Relaxed structures from a DFT study of the reaction TiCpCl3* → TiCl3* + (Cp)* on Al-terminated γ-TiAl(110) precovered with 7.3 CH3 per nm²

They can include metastable forms and reference structures, such as a clean host or a free molecule. Learned potentials proposed many of the starting structures, and made any amorphous part.

A slab (Al48C10H30Ti36), relaxed in rev-vdW-DF2 with the first 48 atoms held:
124
Lattice="12.1905 0 0 -4.0635 11.2331 0 0 0 27.5" pbc="T T F"
Al 0 1.404 6
Al 4.064 1.404 6
Al 8.127 1.404 6
Al 0 4.212 6
Al 4.064 4.212 6
Al 8.127 4.212 6
Al 0 7.021 6
Al 4.064 7.021 6
Al 8.127 7.021 6
Al 0 9.829 6
Al 4.064 9.829 6
Al 8.127 9.829 6
Ti 2.032 0 7.404
Ti 6.095 0 7.404
Ti 10.159 0 7.404
Ti 2.032 2.808 7.404
Ti 6.095 2.808 7.404
Ti 10.159 2.808 7.404
Ti -2.032 5.617 7.404
Ti 2.032 5.617 7.404
Ti 6.095 5.617 7.404
Ti -2.032 8.425 7.404
Ti 2.032 8.425 7.404
Ti 6.095 8.425 7.404
Al 0 1.404 8.808
Al 4.064 1.404 8.808
Al 8.127 1.404 8.808
Al 0 4.212 8.808
Al 4.064 4.212 8.808
Al 8.127 4.212 8.808
Al 0 7.021 8.808
Al 4.064 7.021 8.808
Al 8.127 7.021 8.808
Al 0 9.829 8.808
Al 4.064 9.829 8.808
Al 8.127 9.829 8.808
Ti 2.032 0 10.212
Ti 6.095 0 10.212
Ti 10.159 0 10.212
Ti 2.032 2.808 10.212
Ti 6.095 2.808 10.212
Ti 10.159 2.808 10.212
Ti -2.032 5.617 10.212
Ti 2.032 5.617 10.212
Ti 6.095 5.617 10.212
Ti -2.032 8.425 10.212
Ti 2.032 8.425 10.212
Ti 6.095 8.425 10.212
Al -0.002 1.402 11.622
Al 0.006 4.208 11.589
Al 8.149 4.191 11.643
Al -0.009 7.019 11.649
Al 4.068 7.006 11.599
Al 8.133 7.049 11.582
Al 4.069 9.84 11.601
Al 8.132 9.841 11.606
Al 4.052 1.406 11.684
Al 8.145 1.397 11.674
Al 4.056 4.207 11.67
Al -0.019 9.835 11.665
Ti 1.968 0.016 13.049
Ti 1.976 2.795 13.049
Ti 6.118 2.828 13.025
Ti 6.148 5.658 12.955
Ti 10.127 5.653 12.981
Ti 2.043 8.362 12.957
Ti -2.048 8.455 13.036
Ti 6.082 8.45 13.015
Ti 2.031 11.214 12.988
Ti 10.206 0.028 13.101
Ti 10.214 2.768 13.059
Ti 2.018 5.584 13.068
Al -0.128 4.239 14.26
Al 4.126 7.028 14.274
Al 8.099 7.042 14.255
Al 3.999 9.797 14.268
Al 8.042 9.801 14.339
Al 0.039 7.033 14.538
Al 4.215 1.42 14.582
Al 8.024 4.273 14.611
Al 0.095 1.403 14.735
H 9.417 2.334 14.82
H 9.462 0.486 14.882
C 10.126 1.43 14.876
H -1.447 8.944 14.927
H 2.467 3.26 14.973
C 1.822 4.204 14.972
H 2.517 5.114 14.994
C -2.148 9.852 14.958
H -1.499 10.788 14.954
Al 6.997 1.367 15.097
Al 5.171 4.208 15.06
Al 1.297 9.889 15.127
H 10.363 1.468 15.95
H 1.472 4.199 16.023
H -2.456 9.827 16.023
C -0.254 6.682 16.509
C 3.865 1.41 16.585
C 8.48 4.445 16.576
C 0.34 1.442 16.736
H -0.85 5.766 16.66
H 9.381 3.859 16.823
H 8.711 5.497 16.815
H 3.314 0.514 16.905
H 3.278 2.289 16.888
C 7.611 1.194 16.989
C 4.794 4.638 16.962
H 0.703 6.566 17.045
H -0.811 7.5 16.992
H 1.384 1.409 17.066
C 1.125 9.637 17.083
H 7.85 0.147 17.239
H -0.18 0.585 17.202
H 4.799 1.434 17.164
H 8.495 1.805 17.21
H -0.113 2.355 17.167
H 7.668 4.121 17.244
H 3.726 4.798 17.176
H 5.331 5.565 17.223
H 1.653 8.719 17.383
H 0.084 9.549 17.428
H 5.149 3.839 17.633
H 1.579 10.487 17.612
H 6.819 1.525 17.68
